Computed values

r²SCAN+rVV10 with HSE06 band edges run on BaHgSe₂ [Pmc2₁], barium vacancy, Wyckoff position 2a (0, 0.39, 0.32) finished: zero-phonon line for electron capture in charge state +2 = 0.81 eV, lattice reorganization energy λ (e⁻ capture, initial q = +2) = 0.90 eV, average phonon energy for electron capture in charge state +2 = 7 meV, lower-bound estimate of the Huang–Rhys parameter S for electron trapping in charge state +2 = 127.0, classical activation energy for non-radiative electron capture by a centre of charge +2 = 0.00 eV